Simulation summary

B1 Co2 (211) surface in #140 | DFT (r2SCAN) | vacuum work function 4.95 eV
TbFe2Ge2 in I4/mmm, (103) surface | DFT (r2SCAN) | vacuum work function 4.04 eV
Ac1 Cu1 Mg2 (010) surface in #63 | DFT (r2SCAN) | vacuum work function 2.57 eV
CaNiSn3 in Cmmm, (021) surface, no spin | DFT (r2SCAN) | vacuum work function 3.82 eV
Hf3 Mo1 Zn2 (01-12) surface in #164 | DFT (r2SCAN) | vacuum work function 4.38 eV
Y2SCl2 in R-3m, (0001) surface | r2SCAN+D4 | vacuum work function 3.71 eV
Ga4 Mn1 (321) surface in #229 | DFT (r2SCAN) | vacuum work function 4.31 eV
Au2 Li3 Mg1 (010) surface in #12 | DFT (r2SCAN) | vacuum work function 3.24 eV
Y3Se2S in Immm, (010) surface | r2SCAN+rVV10 | vacuum work function 2.59 eV
Bi8 S3 (01-15) surface in #166 | r2SCAN+D4 | vacuum work function 4.04 eV
La2 Pt1 Si2 (112) surface in #12 | DFT (r2SCAN) | vacuum work function 3.13 eV
Ba2 O10 W3 (100) surface in #12 | r2SCAN+rVV10 | vacuum work function 3.51 eV
ScRh4In3 in I4/mmm, (001) surface | r2SCAN+rVV10 | vacuum work function 4.19 eV
Pt1 Sr1 Zn1 (100) surface in #62 | DFT (r2SCAN) | vacuum work function 2.26 eV
Ca1 Cu5 (30-31) surface in #191 | DFT (r2SCAN) | vacuum work function 3.71 eV
Ag2SbSe3 in Pnma, (011) surface | r2SCAN+rVV10 | vacuum work function 5.09 eV